Calculated properties

RPBE ΔSCF on r2SCAN+rVV10 geometries predicts that a C atom (in CH3; bonded to 3 H, and to Ru of the surface) of the adsorbed product of the step InMe3 → InMe2* + Me* on Ru(0001)-(2×2) with 0.25 ML of O in hcp sites (surface coverage 0.99 nm⁻²) (remark: its lab check passed, but had no case like this; the product may have lower forms) has a C 1s core-level binding energy (CLBE, Fermi-level reference, aligned to one measured peak) of 283.24 eV.